{"formula": "TiVW₂N₄", "sg": "Amm2", "xc": "hybrid DFT (HSE06)", "average volume per atom [Å3/atom]": 9}
{"formula": "AgIn2AsSe2", "sg": "I-4m2", "xc": "DFT (r2SCAN)", "average volume per atom [Å3/atom]": 28}
{"formula": "CrSbF6", "sg": "R-3", "xc": "DFT-PBEsol", "remark": "doubtful", "directionally averaged hole effective mass (harmonic mean) [m0]": 4.102}
{"formula": "Sn2PbSiO8", "sg": "Cmm2", "xc": "HISS", "calculated lowest direct band-gap energy E_dir [eV]": 3.205}
{"formula": "V₂Ru₂PtAu₃", "sg": "Fmmm", "xc": "DFT (r2SCAN)", "remark": "doubtful", "average volume per atom [Å3/atom]": 15}
{"formula": "Sc₃S₂", "sg": "R-3m", "xc": "r2SCAN+rVV10", "calculated band-gap energy [eV]": 0.0}
{"formula": "Li₇TaO₆", "sg": "R3", "case": "+2.4% uniaxial strain along [0001], other dimensions held", "xc": "PET-MAD-S 1.6+D3(BJ) (machine-learned potential)", "ΔE vs. the undeformed cell [meV atom⁻¹]": 3.109, "σ (uniaxial, tension positive) [GPa]": 4.506}
{"formula": "YAgTe₂", "sg": "P2₁2₁2₁", "lab value": "YAgTe2 (trigonal, CuScS2 type, P3m1): density = 6.6 g/cm³ (X-ray)", "xc": "DFT (r2SCAN)", "mass per unit volume [g/cm³]": 6.243, "average nearest-neighbour interatomic distance [angstrom]": 2.909, "lattice parameter a [angstrom]": 4.584, "b [angstrom]": 7.155, "c-axis length [angstrom]": 14.66, "Te-site bond length averaged over the 5 nearest neighbours [angstrom]": 3.005}
{"formula": "HfTi₃CN₃", "sg": "Pm-3m", "xc": "DFT (LDA)", "average volume per atom [Å3/atom]": 10}
{"formula": "ordered Sc₀.₅In₀.₅N", "sg": "P4/nmm", "xc": "DFT (LDA)", "calculated band-gap energy [eV]": 0.3}
{"formula": "Sr₃CaHg₂Ge₂", "sg": "P-4m2", "xc": "DFT-PBEsol", "average volume per atom [Å3/atom]": 28}
{"formula": "Ag₂InF₅", "sg": "Immm", "xc": "PET-MAD-S 1.6 (machine-learned potential)", "average volume per atom [Å3/atom]": 15}
{"formula": "Fr₂AgScBr₂Cl₄", "sg": "I4/mmm", "xc": "DFT-PBEsol", "total (electronic + ionic) dielectric constant": 11}
{"formula": "Cs2NiBr5", "sg": "I4mm", "xc": "DFT (r2SCAN)", "elastic stiffness constant C33 [GPa]": 16.33, "elastic stiffness constant C44 [GPa]": 7.25, "highest spin moment of any atom [μB]": 0.907, "Poisson's ratio (Voigt–Reuss–Hill average)": 0.285, "isotropic aggregate VP [km/s]": 2.139, "vt (polycrystal) [km/s]": 1.172}
{"formula": "MoRu₃Cu₂", "sg": "P4/mmm", "xc": "hybrid DFT (HSE06)", "average volume per atom [Å3/atom]": 13}
{"formula": "VSn", "sg": "I4/mmm", "xc": "DFT (r2SCAN)", "resistivity–mean free path product in the basal plane [10⁻¹⁶ Ω m²]": 11.01, "c-axis resistivity scaling figure of merit (ρ0λ) [10⁻¹⁶ Ω m²]": 58.23}
{"formula": "Ba₂AlBiO₆", "sg": "Fm-3m", "xc": "hybrid DFT (HSE06)", "lattice parameter a [angstrom]": 8.096, "mass per unit volume [g/cm³]": 7.594, "average nearest-neighbour interatomic distance [angstrom]": 2.151}
{"formula": "GaAl₃N₂Bi₂", "sg": "Cmm2", "xc": "r2SCAN+D3(BJ)+SOC", "density of states within about 0.2 eV of the Fermi energy [states/eV per atom]": 0.208}
{"formula": "LaCuP", "sg": "P6₃/mmc", "xc": "DFT-PBEsol", "remark": "without LO-TO splitting", "highest phonon wavenumber at q = 0 (without LO–TO splitting) [cm^-1]": 319}
{"formula": "In₂Ga₂N₃As", "sg": "Pmm2", "xc": "hybrid DFT (HSE06)", "vt (polycrystal) [km/s]": 2.900, "elastic-constant Debye temperature TD [K]": 384.8}
{"formula": "TiReSn₂S₈", "sg": "C2/m", "xc": "DFT (LDA)", "density of states within about 0.4 eV of the Fermi energy [states/eV per atom]": 0.462}
{"formula": "Cu₃ZnGa₂", "sg": "P4/mmm", "xc": "DFT (r2SCAN)", "mass per unit volume [g/cm³]": 8.409, "average nearest-neighbour interatomic distance [angstrom]": 2.566, "lattice parameter a [angstrom]": 3.053, "c-axis length [angstrom]": 8.380, "Cu-site bond length averaged over the 8 nearest neighbours [angstrom]": 2.571}
{"formula": "Al₃AsSb₂", "sg": "P3m1", "xc": "WC", "directionally averaged hole effective mass (harmonic mean) [m0]": 0.176}
{"formula": "La2RuGaSb", "sg": "P4/mmm", "xc": "r2SCAN+rVV10", "E_form [eV/atom]": -0.8}
{"formula": "TiZrSnC", "sg": "P6₃mc", "case": "on the lattice of ScZrSnC", "xc": "DFT (r2SCAN)", "phonon contribution to the basal-plane electrical resistivity at 300 K [micro-ohm cm]": 18.73, "phonon-induced electrical resistivity in the c direction at 300 K [micro-ohm cm]": 66.67, "λ": 0.431, "mean free path le of conduction electrons at 300 K [nm]": 5.858}
{"formula": "Rb₅AgSOTe", "sg": "P4mm", "xc": "r2SCAN+D3(BJ)-ATM", "remark": "doubtful", "directionally averaged hole effective mass (harmonic mean) [m0]": 2.796}
{"formula": "Ti₆ZrMoC₄", "sg": "R3m", "xc": "SOGGA", "average volume per atom [Å3/atom]": 13}
{"formula": "orthorhombic cesium lead bromide", "case": "+1.6% uniaxial strain along [010]", "xc": "DFT (r2SCAN)", "remark": "without LO-TO splitting", "highest phonon wavenumber at q = 0 (without LO–TO splitting) [cm^-1]": 148}
{"formula": "Sc₂AsN", "sg": "P4/mmm", "xc": "DFT-PBEsol", "vt (polycrystal) [km/s]": 4.284, "elastic-constant Debye temperature TD [K]": 562.3}
{"formula": "HgAl2Te4", "sg": "P-42m", "xc": "GW (G₀W₀@HSE06)", "calculated lowest direct band-gap energy E_dir [eV]": 1.869}
{"formula": "Hf2ZrInC", "sg": "P4/mmm", "xc": "DFT-PBEsol", "E_form [eV/atom]": -0.6}
{"formula": "ZnBi2ZrO6", "sg": "R3", "xc": "TM", "electron effective mass m* [m0]": 0.71}